We ran DFT (PBEsol) on the band of the O-H stretch of weakly hydrogen-bonded OH bonded to Si (2 modes per cell) at the reacting site before the step O-SiMe3* + [AlMe2(OiPr)]2 → O-Al2Me3(OiPr)2* + SiMe4 (earlier: SiMe3(NMe2) binds at O-H and loses NMe2 as HNMe2) on α-cristobalite SiO2(101) surface with 4.9 single silanol groups per nm² (A_cell = 1.6 nm²) (remark: such values missed their lab check in r2SCAN+rVV10) and found that its intensity-weighted average harmonic wavenumber is 3570 1/cm.

We ran HSE06 hybrid DFT on Sn on La's site in hexagonal La2O3 in P-3m1 (charge 0, spin 1/2, about C3v symmetry, nucleus: La with 7 O at 2.40 to 2.74 Å, 5.63 Å from the atom with the most spin, mean of 3 alike) (remark: this charge is never the stable one) and found that its site spin magnetisation (Voronoi-cell integration) is 0.002 electrons, its p-orbital spin population in the atom's PAW sphere is 0.001 electrons and its atomic d spin population ρ_d (PAW sphere) is 0.001 electrons.

We ran ωB97X-D3(BJ) on the silylation channel of the gas-phase In(CH3)3 + Si2Cl6 reaction leading to In(SiCl3)(CH3)2 + SiCl3CH3 and found that its length of the first reactant's indium–carbon bond undergoing reaction is 2.15 angstrom, its Mayer bond index for the In-C bond that reacts in the first reactant is 1.03, its In partial charge in the first reactant (Hirshfeld scheme) is 0.60 e, its length of the reacting Si–Si bond in the second reactant is 2.31 angstrom, its MBO of the reacting Si–Si bond in reactant 2 is 0.90 and its Hirshfeld stockholder charge on the Si atom where the second reactant reacts is 0.24 e.

We ran RPBE on r2SCAN geometries on one impact of a neutral 25 eV F atom on Si(100)-(2×1) surface with all dimers doubly occupied by Cl (one per dimer atom) (at normal incidence onto a 0 K slab, aimed 0.1 Å from the highest Si, flight line 0.75 Å from Cl (height 1.9 Å above the top) and 0.10 Å from Si (at the top)) (remark: not checked against measurements; one trajectory, not a mean) and found that its post-impact energy change, relaxed slab holding the F plus departed species at rest, referenced to the pristine slab plus free projectile is 1.28 eV.

We ran rev-vdW-DF2 on an ordered monolayer of the thiol C7H8S (R-SH → RS* + H*, R = benzyl, H* on a surface anion) on rutile TiO2, clean (110) surface (remark: this kind of calculation missed its lab check; sensitive to the slab's thickness; at one density or more, not every molecule is bonded to the surface; at one density or more, protons moved, so the layer isn't quite the equation's product) and found that its optimal packing density among 2.61, 3.49 and 5.23 (lowest energy per molecule) is 3.49 molecules/nm².

We ran r2SCAN-D4//ωB97X-D3(BJ) (ωB97X-V for some structures) on the reactant complex of the gas-phase reaction Mo(N(CH3)2)4 + cyclo[OSiH2OSiH2] → Mo(OSiH2OSiH2N(CH3)2)(N(CH3)2)3 (singlet; second reactant: a molecular model of a siloxane ring of two Si; surface modeled: silica) (remark: not checked against measurements) and found that its ΔH_298 with respect to the isolated reactants is -82.4 kJ/mol.

When the saddle point for H migration into the Si-terminated (021) surface of ZrSi2 (axes c < a < b, the most weakly bound atom of an adsorbed layer of 9.8 H atoms/nm² (6 per cell), with the others left on the surface, between its most stable site up to 2.58 Å deep and that 2.58 to 5.16 Å deep) is calculated with rev-vdW-DF2, the H vib. freq. (fixed host, lower of 2 modes ⊥ to path) is 1049 1/cm and the upper transverse-mode frequency of hydrogen in the rigid-lattice approximation is 1137 1/cm.

When vacancy-assisted La migration in Al1 Ni1 in Pm-3m, #221 (at a Ni lattice site with a paired Ni vacancy, rich limits bounded by the pure elements or by spontaneously forming vacancies, no competing compounds included) is calculated with optB86b-vdW on r2SCAN geometries (remark: the same calculation in r2SCAN missed its lab check; may not be converged with the cell's size; diffusion in real samples may be far faster), the Ni-rich activation energy for diffusion via equilibrium vacancies is 2.32 eV and the Al-rich activation energy for diffusion via equilibrium vacancies is 1.26 eV.

We ran r2SCAN molecular dynamics on a recoiling As atom in AlAs in F-43m (bonded to 4 Al, 144-atom cell at 0 K, kicked along [0.32 -0.48 1], 26° from pointing at a bonded neighbour, on a line that passes 1.1 Å from the Al atom 2.2 Å ahead) and found that its maximum kinetic energy of any atom other than the PKA at a recoil energy of 18.8 eV is 6.1 eV and its maximum kinetic energy of any atom other than the PKA at a recoil energy of 20.6 eV is 6.7 eV.

We ran r2SCAN meta-GGA on a free-standing 0.56 nm diameter [100] nanowire of TiAl in P4/mmm (indices of the four-atom cell, 6 atoms per repeat, as Al3Ti3) (remark: this method missed its lab check on elements' work functions; magnetic here, unlike the bulk, perhaps spuriously) and found that its Φ is 3.67 eV.

We ran LAK on r2SCAN geometries on the 102 O atoms in amorphous In-Ga-Zn oxide (In:Ga:Zn = 3:2:1) (defect-free, quenched sample 7) (remark: such values missed their lab check; a learned potential made the glass) and found that its mean absolute C_Q(¹⁷O) (all sites) is 3.47 MHz, its average magnitude of C_Q(¹⁷O) for the 51 O atoms bonded to 3 metals is 4.47 MHz and its average magnitude of C_Q(¹⁷O) for the 51 O atoms bonded to 4 metals is 2.47 MHz.

We ran r2SCAN meta-GGA on GaN (P63mc) with In on 6.25% of the Ga sites (2.7×10²¹ cm⁻³) (periodic array of neutral dopants, at the undoped r2SCAN lattice, site symmetry 3m) (remark: not checked against measurements) and found that its mean radius R_1 of the first coordination shell of In is 2.081 angstrom, its distance from In to its closest neighboring atom is 2.074 angstrom, its maximum nearest-neighbour distance of In is 2.102 angstrom, its In offset from the regular lattice position is 0.02 angstrom and its mean undoped-host bond length at the substitution site is 1.948 angstrom.

We ran r2SCAN meta-GGA on cleavage fracture along a (100) sheet of B_i defects in Cu in Fm-3m, #225 (1 B per 4 primitive in-plane unit cells (planar density 3.92 × 10¹⁴ cm⁻²), electrically neutral cell, fracture plane between layers initially 1.79 Å apart) and found that its cohesive stress at a rigid separation of 0.25 Å is 18.6 GPa, its cohesive stress at a rigid separation of 0.45 Å is 22.3 GPa, its cohesive stress at a rigid separation of 0.5 Å is 22.3 GPa, its cohesive stress at a rigid separation of 0.65 Å is 21.5 GPa, its cohesive stress at a rigid separation of 0.9 Å is 17.8 GPa and its cohesive stress at a rigid separation of 1.4 Å is 10.3 GPa.

We ran DFT (PBEsol) on Te migration along the Σ5 (310)[001] symmetric tilt grain boundary in fcc Rh (remark: the same calculation in r2SCAN missed its lab check; may depend on the cell's width) and found that its Q along [001] (formation + migration) is 1.81 eV, its change in diffusion activation energy from bulk to boundary (direction of lowest activation energy) is -1.70 eV and its ΔQ + E_seg for the direction of lowest activation energy, with ΔQ = Q_gb − Q_bulk is -2.76 eV.

When a Cr_In center in Ga1 In1 O4 Zn1 in R3m, #160 (ordered host lattice, charge-neutral defect, N↑ − N↓ = 3) is calculated with HSE06 (partly with r2SCAN force constants) + T-matrix (remark: not checked against measurements; leaves out scattering by the defect's spin or reorientation; the real, disordered material conducts heat much less well), the lowest resonance frequency in phonon scattering from the phase shifts, including broad resonances is 4.1 THz.

We ran BEEF-vdW on rev-vdW-DF2 geometries on an ordered monolayer of the carboxylic acid C12H24O3 (R-COOH → RCOO* + ½ H2, R = 11-hydroxyundecyl) on clean platinum (111) surface (remark: not checked against measurements; a small difference, which magnifies errors) and found that its incremental reaction energy per added molecule (3.75 → 4.28 nm⁻², negative if exothermic) is 0.8 eV and its incremental reaction energy per added molecule (4.28 → 5.00 nm⁻², negative if exothermic) is -0.9 eV.